Within RPBE ΔSCF on r²SCAN+rVV10 geometries, a surface Al atom (bonded to H and 6 Al; 0.3 Å above the adsorbate-free surface's top heavy atom) beside the adsorbed product of the step SiH3* → SiH2* + H* (earlier: SiH4 dissociates at its bond to H) on bare Al(111) (coverage 0.91 per nm²) (remark: its lab check passed, but had no case like this; the product may have lower forms) is found to have an Al 2p3/2 binding energy (referenced to the Fermi level, calibrated to one measured line) of 72.51 eV and an Al 2p3/2 binding energy shift relative to the substrate peak of -0.13 eV.
Within rev-vdW-DF2, the band of the wag of NH2 bonded to Hf (mixed with the torsion of NH2 bonded to Hf; 3 modes per cell) at the reacting site after the step N-HfCl(NH2)2* + NH3 → N-Hf(NH2)3* + HCl (earlier: HfCl4 binds at N-H and loses Cl as HCl, then NH3 replaces the grafted group's Cl with NH2, releasing HCl (twice)) on (0001) surface of β-Si3N4 bearing 6.0 NH2 and 6.0 NH per square nanometer (1.5 nm² supercell) (remark: not checked against measurements; the product may have lower forms; less sure, as it couples to atoms that were held) is found to have a surface-normal component of the infrared intensity per cell of 18 km/mol.